First-principles data

Crystal  Case  Functional  Remark  Oxygen-17 quadrupolar coupling C_Q [MHz]  Asymmetry parameter of the nuclear quadrupole interaction
a-InGaZnO4 obtained at a quenching rate of 270 K ps⁻¹  O atom (bonded to 2 Ga and 1 Zn; 2.58 Å from the defect) at an O vacancy (charge +2; the missing O was bonded to 2 In and 1 Ga; nearest metals Ga at 1.9 Å, In at 2.4 Å, In at 2.6 Å, Ga at 3.5 Å and Ga at 3.5 Å)  r2SCAN  such values missed their lab check; a learned potential made the glass; the sign means little, as η is near 1  5.28  0.95